Computed values

* Ag6MoSiO8 [I41/amd]: DFT (r2SCAN) incompressibility 78 GPa
* Sc2SiBSe [P-6m2]: DFT (PBEsol) bulk resistivity at room temperature 18.0 μΩ-cm
* Fe3Ir [Fm-3m]: DFT (r2SCAN) total magnetic moment per atom 2.40 μB/atom
* calcium palladium hydride Ca2PdH4 [Pnma], (001) face: DFT (r2SCAN) γ_surf 0.71 J/m²
* Y4As3Se [Pm-3m], spin-orbit: if heavy: DFT (r2SCAN) line resistivity at 8 nm linewidth and 300 K (square cross-section, r2SCAN with any spin-orbit coupling correction) 40.0 μΩ-cm
* MgInGaSnN4 [Pc]: r²SCANh calculated bandgap 1.95 eV
* CsCl-type IrAl: DFT (r2SCAN) incompressibility 252 GPa
* ZnGaAl2 [R3m], (10-14) surface: r²SCAN+rVV10 γ_surf 0.87 J/m²
* CaAl2CO2 [P-3m1]: DFT (r2SCAN) calculated minimum direct energy gap 3.86 eV
* barium nickel phosphide Ba4NiP2 [I-42d], (211) face, no spin: DFT (r2SCAN) (remark: perhaps lowered by a distortion) γ_surf 0.53 J/m²
* Be2GeO4 [I-42m], temperature: 300: DFT (r2SCAN) lattice thermal conductivity along the c axis at 300 K (BTE, r2SCAN) 78.33 W/m·K, r2SCAN gain in phonon thermal conductivity at 300 K with all elements monoisotopic 9.3 %
* SrSb2Te10 [C2221]: DFT (r2SCAN) total magnetic moment per atom 0.00 μB/atom
* molybdenum(III) oxide [R-3c]: r²SCAN+U total magnetic moment per atom 0.00 μB/atom
* Co4RuBe20Al4Si [R3m]: DFT (r2SCAN) calculated bandgap 0.31 eV
* BeGaBO4 [I-4], temperature: 300, mass of: Ga, mass: 12.0: Boltzmann equation in r²SCAN, with Ga's mass set to 12 κl,avg (300 K, BTE, r2SCAN, mass of one element modified) 83.09 W/m·K, largest eigenvalue of κ_lat (r2SCAN, phonon BTE, T = 300 K, one element's mass altered) 83.70 W/m·K, κ_lat along the lowest-conductivity axis (T = 300 K, BTE, r²SCAN, mass of one atomic species changed) 81.86 W/m·K, ratio of maximum to minimum directional lattice thermal conductivity at 300 K from the Boltzmann transport equation with r2SCAN and an altered atomic mass for one element 1.02, isotopically pure average lattice thermal conductivity at 300 K (r2SCAN, BTE, one element's mass changed) 84.01 W/m·K, r²SCAN BTE mode-averaged phonon linewidth normalized by frequency at 300 K with mass substitution on one element 0.42 %
* titanium molybdenum nitride Ti2Mo2N3 [I4/mmm]: DFT (r2SCAN) incompressibility 301 GPa
* iron palladium arsenide Fe3PdAs8 [P2/m]: DFT (r2SCAN) shear modulus G 88 GPa, Young's modulus 210 GPa
* ZnGeSe3 [I-42d]: r²SCAN+rVV10 formation enthalpy -0.49 eV atom⁻¹
* CsAu4Ga4 [I4/m], (100) surface: DFT (r2SCAN) γ_surf 0.58 J/m²
* K2MgSiTe4 [I-42m]: r²SCAN+rVV10 total magnetic moment per atom 0.00 μB/atom
* Hf2O [Pnnm], (011) surface: DFT (r2SCAN) γ_surf 1.91 J/m²
* In3GeO6 [R-3]: DFT (r2SCAN) mean atomic volume 12.6 Å^3/atom
* calcium magnesium manganese oxide CaMgMn2O4 [R-3m]: derived from displacements and Berry phases for the dielectric response (r²SCAN) average frequency of the IR-active modes 226 1/cm
* Sc2PdSi3 [Pmmn]: r²SCAN, with a core hole mean Pd 3d5/2 core-level binding energy from core-hole calculations 337.52 eV, ΔEB of Pd 3d5/2 (max − min over sites) 0.00 eV